First-principles data

## (100)-oriented α-Sr2VO4 surface, 5.7 Å slab
HSE12s results
remark: doubtful
work function: 3.53 eV

## (11-20)-oriented LaYCu2O4 surface (P-3m1), 5.5 Å slab
HSE results
surface energy: 0.89 J/m²

## KH3Cu2S2O10 (C2/m)
r²SCAN+D3(BJ) results
largest spin moment on one atom: 0.728 μB

## Cd5HgTe6 (P1), point defect V_Te^{0} (site 2 of 6), 24-atom supercell, referenced to the pure elements
HSE results
formation energy: 2.04 eV